Calculations on a bilayer of MoSSe (S-Mo-Se from the bottom) on MoSSe (Se-Mo-S from the bottom) with its upper layer shifted 1/6 of the cell's long diagonal from AbA AbA stacking (under a vertical pressure of 2 GPa, sites lettered from the bottom, anions in capitals, AbA BcB is at 1/3) with r²SCAN+rVV10 (remark: not checked against measurements) yield a GSFE (enthalpy) w.r.t. AbA BcB stacking of 86.93 meV per unit cell, a vertical distance between the nearest atomic planes of adjacent layers of 3.195 Å and a dipole potential step (upper vacuum relative to lower vacuum) of -17.9 mV.